bcc Nb
functional: r2SCAN meta-GGA
electronic density of states near the Fermi level (within about 0.2 eV): 1.470 states/eV per atom
average vF: 5.742 10⁵ m/s
Voigt–Reuss–Hill shear modulus: 20.82 GPa
aggregate Young's modulus Y (VRH): 60.11 GPa
elastic stiffness c11: 246.5 GPa
elastic stiffness c12: 142.7 GPa
expt.: shear modulus 37.5 GPa (bcc), Young's modulus 103 GPa (wire), C11 246 GPa (bcc), C12 132 GPa (single crystal, 298 K)